crystal & symmetry & case & functional & remark & result \\
\hline
InSbSe3 & - & free-standing 2D crystal, on the lattice of BiSbSe3 & HSEsol & doubtful & ionization energy 6.38 eV \\
Ga2InSbAs2 & No. 156 & - & PET-OMat-S (machine-learned potential) & - & volume 27.9 Å³/atom \\